DFT results

r2SCAN run on amorphous InGaZnO4, O atom (bonded to 2 In, 1 Ga and 1 Zn; 3.11 Å from the defect) at an O vacancy holding one H (charge +1; as H on metal; the missing O was bonded to 1 In and 3 Ga; nearest metals Ga at 2.0 Å, Ga at 2.3 Å, Ga at 2.4 Å, In at 2.5 Å and Ga at 3.7 Å) (remark: such values missed their lab check; a learned potential made the glass) finished: ¹⁷O quadrupole coupling C_Q (eQV_zz/h) = 2.81 MHz, quadrupolar asymmetry = 0.45